orthorhombic RuIr3O8 in Immm ((100)-plane biaxial strain: -3%) was studied in TPSS, where its density of states within about 0.4 eV of the Fermi level equals 0.445 states/eV per atom.
Within r2SCAN50, K2CdGe in Cmcm (at 3 GPa) is found to have a calculated band gap of 2.03 eV.
tetragonal PaAsSe in P4/nmm was studied in PBEsol, where its lowest optical phonon at the zone centre (negative if imaginary) equals 60.66 cm⁻¹.
monoclinic ordered Mg0.5Cd0.5Sn2O3 in Pm was studied in MACE-MPA-0+D3(BJ) (machine-learned potential), where its lowest optical phonon at the zone centre (negative if imaginary) equals 41.79 cm⁻¹.